Calculated properties

Formula, Space group, Functional, Formation energy [eV per atom]
NbTiC2, "P4/mmm, No. 123", revPBE, -0.80
GeSSe, P3m1, SevenNet-l3i5+D3(BJ) (machine-learned potential), -0.26